DFT results

crystal  case  method  remark  result
freestanding Hf₀.₅Zr₀.₅O₂ membrane with (-111) faces and 5 cation layers, derived from the monoclinic P21/c polymorph  Hf and Zr ordered on alternate planes, bare 2×1 slab  LDA on r2SCAN+rVV10 geometries  not checked against measurements  surface energy (mean of both faces) 1.34 J/m²; energy relative to the bulk monoclinic (P21/c) phase 368.5 meV per cation; magnitude of the difference between its faces' vacuum levels 0.00 eV
freestanding HfO₂ membrane with (111) faces and 6 cation layers, derived from the polar oIII polymorph (Pca2_1)  1×2 slab, polar c axis, OH⁻ and H⁺ adsorbed on the positive and negative faces respectively, 2 of each per 90 Å² cell  r2SCAN on r2SCAN+rVV10 geometries  not checked against measurements  surface energy (mean of both faces, relative to the crystal and free H2O at 0 K) 1.06 J/m²; energy relative to the bulk monoclinic (P21/c) phase and free H2O at 0 K 308.9 meV per cation; energy of the crystal that it was cut from relative to the bulk monoclinic (P21/c) phase 61.7 meV per cation; energy change from the bare film (per pair of charges put on the faces, taking up H2O, negative if favorable) -2.689 eV
freestanding ZrO₂ membrane with (-111) faces and 2 cation layers, derived from the monoclinic P21/c polymorph  H₂O adsorbed on both faces, 4 per 44 Å² on each  r2SCAN on r2SCAN+rVV10 geometries  the same calculation in r2SCAN+rVV10 missed its lab check  surface energy (mean of both faces, relative to the crystal and free H2O at 0 K) -0.41 J/m²; energy change from the bare film (per H2O taken up, negative if favorable) -1.056 eV
4-cation-layer free-standing (100) slab of NaCl-type GaN (Fm-3m)  bare surfaces  r2SCAN on r2SCAN+rVV10 geometries  not checked against measurements  surface energy (mean of both faces) 1.09 J/m²; energy relative to the bulk wurtzite (P63mc) phase 1232.1 meV per cation; energy of the crystal that it was cut from relative to the bulk wurtzite (P63mc) phase 929.5 meV per cation; magnitude of the difference between its faces' vacuum levels 0.00 eV